Calculated properties

Q: What does r²SCAN give for HfZnN₂ (P3m1)?
A: The strongest infrared line wavenumber is 269 cm-1, the integrated IR intensity (strongest peak) is 4522 km/mol, the sum of IR intensities is 6203 km/mol and the highest infrared-active longitudinal optical mode frequency is 751 cm-1.

Task: estimate the r²SCAN+rVV10 and r²SCAN result for sulvanite Cu3NbTe4 (P-43m).
Answer: strongest infrared line wavenumber 264 cm-1, integrated IR intensity (strongest peak) 91.6 km/mol, sum of IR intensities 126 km/mol and highest infrared-active longitudinal optical mode frequency 266 cm-1

Q: What does r²SCAN give for ScBiO₄ (P2/c)?
A: The strongest infrared line wavenumber is 366 cm-1, the integrated IR intensity (strongest peak) is 1014 km/mol, the sum of IR intensities is 6171 km/mol and the highest infrared-active longitudinal optical mode frequency is 689 cm-1.

Task: estimate the r²SCAN+rVV10 and r²SCAN result for AsS2 (C2).
Answer: strongest infrared line wavenumber 313 cm-1, integrated IR intensity (strongest peak) 98.1 km/mol, sum of IR intensities 566 km/mol and highest infrared-active longitudinal optical mode frequency 493 cm-1

Q: What does r²SCAN and HSE06 give for Sr2DyRuO6 (P21/c)?
A: The strongest infrared line wavenumber is 521 cm-1, the integrated IR intensity (strongest peak) is 2161 km/mol, the sum of IR intensities is 12439 km/mol and the highest infrared-active longitudinal optical mode frequency is 731 cm-1.

Task: estimate the r²SCAN+U and HSE06 result for HfVF6 (Fm-3m).
Answer: strongest infrared line wavenumber 515 cm-1, integrated IR intensity (strongest peak) 2162 km/mol, sum of IR intensities 2583 km/mol and highest infrared-active longitudinal optical mode frequency 637 cm-1

Q: What does r²SCAN+rVV10 and r²SCAN give for Rb₂Te₂ (P6̄2m)?
A: The strongest infrared line wavenumber is 94 cm-1, the integrated IR intensity (strongest peak) is 66.8 km/mol, the sum of IR intensities is 132 km/mol and the highest infrared-active longitudinal optical mode frequency is 112 cm-1.

Task: estimate the r²SCAN+U and HSE06 result for SnZrMnO₆ (P4₂nm).
Answer: strongest infrared line wavenumber 437 cm-1, integrated IR intensity (strongest peak) 2808 km/mol, sum of IR intensities 11366 km/mol and highest infrared-active longitudinal optical mode frequency 765 cm-1

Q: What does r²SCAN give for ScH₆P₃O₁₂ (R3c)?
A: The strongest infrared line wavenumber is 3380 cm-1, the integrated IR intensity (strongest peak) is 3474 km/mol, the sum of IR intensities is 21428 km/mol and the highest infrared-active longitudinal optical mode frequency is 3508 cm-1.

Task: estimate the r²SCAN+U and HSE06 result for CaCoP2O7 (P-1).
Answer: strongest infrared line wavenumber 1130 cm-1, integrated IR intensity (strongest peak) 1173 km/mol, sum of IR intensities 7519 km/mol and highest infrared-active longitudinal optical mode frequency 1242 cm-1

Task: estimate the r²SCAN+rVV10 and r²SCAN result for Sb₂Se₃ (P2₁/c).
Answer: strongest infrared line wavenumber 147 cm-1, integrated IR intensity (strongest peak) 394 km/mol, sum of IR intensities 1224 km/mol and highest infrared-active longitudinal optical mode frequency 233 cm-1

Q: What does r²SCAN and PBEsol+U give for MnSmSbO (P4/nmm)?
A: The strongest infrared line wavenumber is 327 cm-1, the integrated IR intensity (strongest peak) is 1469 km/mol, the sum of IR intensities is 2821 km/mol and the highest infrared-active longitudinal optical mode frequency is 502 cm-1.

Task: estimate the PBEsol result for Ti₂Gd₂O₇ (Fd3̄m).
Answer: strongest infrared line wavenumber 159 cm-1, integrated IR intensity (strongest peak) 4931 km/mol, sum of IR intensities 19823 km/mol and highest infrared-active longitudinal optical mode frequency 687 cm-1

Task: estimate the r²SCAN result for SnPtSr₂O₆ (P2₁/c).
Answer: strongest infrared line wavenumber 593 cm-1, integrated IR intensity (strongest peak) 1531 km/mol, sum of IR intensities 7860 km/mol and highest infrared-active longitudinal optical mode frequency 705 cm-1

Task: estimate the r²SCAN result for ErSeO₃F (P2₁/c).
Answer: strongest infrared line wavenumber 747 cm-1, integrated IR intensity (strongest peak) 600 km/mol, sum of IR intensities 3276 km/mol and highest infrared-active longitudinal optical mode frequency 875 cm-1

Q: What does r²SCAN+rVV10 and r²SCAN give for Si₂Se₃S (Cm)?
A: The strongest infrared line wavenumber is 432 cm-1, the integrated IR intensity (strongest peak) is 991 km/mol, the sum of IR intensities is 1963 km/mol and the highest infrared-active longitudinal optical mode frequency is 566 cm-1.